## Sr2BN2(N3) (P2/m)
DD-RSH-CAM with spin-orbit coupling results
calculated band gap: 3.2 eV

## Li2Ta3N5 (C2/m)
DFT (r2SCAN) results
net moment: 0.0 μB/atom

## AlCs2H5 (P4/mmm, tetragonal)
DFT (r2SCAN) results
volume: 20 Å³/atom

## As3GeTa4 (Pmm2, orthorhombic)
DFT (r2SCAN) results
shear modulus: 97 GPa
Young's modulus: 247 GPa

## Ba2BiLaO6 (R-3, rhombohedral)
G0W0 with spin-orbit coupling results
calculated band gap: 4.2 eV
observed: Ba2BiLaO6 (phase not stated): optical gap = 1.77 eV (powder, square-root (indirect-type) extrapolation, diffuse reflectance)

## Lu2NpPt5Sc2 (Cmcm, orthorhombic)
DFT (r2SCAN) results
density: 13.51 g/cm³
energy above competing phases: 29 meV/atom
cohesive energy: 6.21 eV/atom
states at Fermi level: 0.62 per eV per atom

## As (Cmmm, orthorhombic)
DFT-PBE results
density: 5.73 g/cm³
energy above competing phases: 110 meV/atom
cohesive energy: 2.86 eV/atom
states at Fermi level: 0.42 per eV per atom
observed: As (R-3m): cohesive energy = 302 kJ/mol, or 3.13 eV per atom (atomisation energy); As (trigonal, R-3m): density = 5.7 g/cm³ (native mineral)

## MnFe2GeO6 (R-3)
r²SCAN+U results
density: 5.39 g/cm³
energy above competing phases: 28 meV/atom